First-principles data

Task: estimate the PBEsol result for tetragonal ZrTi$_2$N$_3$ in P4/nmm, no. 129.
Answer: D(E) averaged from about 0.4 eV below to about 0.4 eV above E$_F$ 0.393 states/eV per atom, VRH shear modulus G 181.1 GPa, modulus of elasticity (Hill average) 445.8 GPa, elastic constant C$_{11}$ 518.5 GPa, elastic constant C$_{12}$ 202.3 GPa and elastic constant C$_{13}$ 116.8 GPa

Task: estimate the PBEsol result for monoclinic Cu$_3$Al$_2$NiO$_6$ in C2/m, no. 12 (remark: doubtful: it relaxed to a cell whose proportions differ from the given one's by over 8%).
Answer: D(E) averaged from about 0.4 eV below to about 0.4 eV above E$_F$ 0.264 states/eV per atom, spin polarisation of the electronic states near the Fermi level 76.77 %, VRH shear modulus G 47.54 GPa, modulus of elasticity (Hill average) 131.1 GPa, maximum phonon frequency at Γ (simulation cell) 721.8 cm^-1 and highest spin moment of any atom 0.851 Bohr magnetons

Q: What does TM give for FeIr3 in P4/mmm (+3.6% biaxial strain in the (110) plane)?
A: The D(E) averaged from about 0.4 eV below to about 0.4 eV above E$_F$ is 1.086 states/eV per atom, the highest spin moment of any atom is 2.874 Bohr magnetons, the energy relative to the unstrained structure is 68.03 meV atom⁻¹ and the average in-plane stress (σ$_{xx}$ + σ$_{yy}$)/2 (tensile > 0) is 20.80 GPa.

Task: estimate the PBEsol result for Ba2SrP2O6 in C2/m.
Answer: D(E) averaged from about 0.4 eV below to about 0.4 eV above E$_F$ 0.186 states/eV per atom

Q: What does WC give for MnCoNi10 in C2/m?
A: The D(E) averaged from about 0.4 eV below to about 0.4 eV above E$_F$ is 1.276 states/eV per atom, the spin polarisation of the electronic states near the Fermi level is -47.50 % and the highest spin moment of any atom is 3.098 Bohr magnetons.

Task: estimate the r²SCAN+SOC result for tetragonal CrFe$_2$ScN in P4/mmm, no. 123.
Answer: D(E) averaged from about 0.4 eV below to about 0.4 eV above E$_F$ 0.498 states/eV per atom, highest spin moment of any atom 1.903 Bohr magnetons and largest magnitude of the atomic orbital moment μ$_L$ 0.029 Bohr magnetons

Task: estimate the HSE06 result for cubic VGe in P2$_1$3, no. 198.
Answer: D(E) averaged from about 0.4 eV below to about 0.4 eV above E$_F$ 0.383 states/eV per atom

Task: estimate the PBEsol result for orthorhombic Mg$_3$WAs$_3$ in Cmcm, no. 63.
Answer: D(E) averaged from about 0.4 eV below to about 0.4 eV above E$_F$ 0.408 states/eV per atom

Q: What does r2SCAN give for monoclinic IrInO$_4$ in P2$_1$/c, no. 14?
A: The D(E) averaged from about 0.4 eV below to about 0.4 eV above E$_F$ is 0.499 states/eV per atom.

Q: What does r2SCAN give for tetragonal Zr$_4$NiCo in I422, no. 97?
A: The D(E) averaged from about 0.4 eV below to about 0.4 eV above E$_F$ is 1.126 states/eV per atom and the maximum phonon frequency at Γ (simulation cell) is 203.4 cm^-1.

Q: What does HSE06 give for monoclinic Sc$_2$ZrPdPt$_2$ in C2/c, no. 15 (+2% biaxial strain parallel to (001))?
A: The D(E) averaged from about 0.4 eV below to about 0.4 eV above E$_F$ is 0.376 states/eV per atom, the energy relative to the unstrained structure is 10.88 meV atom⁻¹ and the average in-plane stress (σ$_{xx}$ + σ$_{yy}$)/2 (tensile > 0) is 4.582 GPa.

Task: estimate the LAK result for tetragonal HfPt$_2$Ni in P4/mmm, no. 123.
Answer: D(E) averaged from about 0.4 eV below to about 0.4 eV above E$_F$ 0.213 states/eV per atom

Task: estimate the AM05 result for trigonal K$_2$BiF$_6$ in P$\bar{3}$m1, no. 164 (remark: doubtful: the average over energy may be far from the value at the Fermi level itself, and can even change the other way).
Answer: D(E) averaged from about 0.4 eV below to about 0.4 eV above E$_F$ 0.282 states/eV per atom

Task: estimate the r2SCAN result for monoclinic Pb$_6$S$_5$ in C2/m, no. 12.
Answer: D(E) averaged from about 0.4 eV below to about 0.4 eV above E$_F$ 0.150 states/eV per atom

Task: estimate the r2SCAN result for orthorhombic FeIn$_2$ in Fmmm, no. 69 (remark: not the ground state).
Answer: D(E) averaged from about 0.4 eV below to about 0.4 eV above E$_F$ 0.481 states/eV per atom, VRH shear modulus G 25.28 GPa, modulus of elasticity (Hill average) 66.60 GPa, maximum phonon frequency at Γ (simulation cell) 212.1 cm^-1, highest spin moment of any atom 2.686 Bohr magnetons and Hill-averaged Poisson ratio 0.317

Q: What does rev-vdW-DF2 give for orthorhombic ordered Mg$_{0.5}$Zn$_{0.5}$La$_2$N$_2$ in Cmmm, no. 65?
A: The D(E) averaged from about 0.4 eV below to about 0.4 eV above E$_F$ is 0.340 states/eV per atom.